Computed values

NiSnO3 (space group R-3) (-2.25% uniaxial strain along [11-20]) was studied in HSE06 (remark: without LO-TO splitting), where its highest phonon wavenumber at q = 0 (without LO–TO splitting) equals 658 cm⁻¹.

InGa2B2As5 (space group R3m) was studied in PBEsol (remark: without LO-TO splitting), where its highest phonon wavenumber at q = 0 (without LO–TO splitting) equals 630 cm⁻¹.